Calculated properties

formula & system & method & remark & C_Q (e²qQ/h) of ¹⁷O [MHz] \\
\hline
low-density amorphous InGaZnO$_{4}$ (5.24 g/cm³) & O atom (bonded to 2 In and 1 Ga at 1.83 to 2.10 Å), quenched, defect-free, sample ID 8 & HSE06 on r2SCAN geometries & such values missed their lab check; a learned potential made the glass & 5.68 \\